{"compound": "vanadium(III) oxyfluoride", "space_group": "#14", "method": "DFT (LDA)", "d_min(V–any atom) [Å]": 1.957}
{"compound": "VTiO4", "space_group": "#31", "method": "DFT (PBE)", "remark": "doubtful", "d_min(V–any atom) [Å]": 1.778}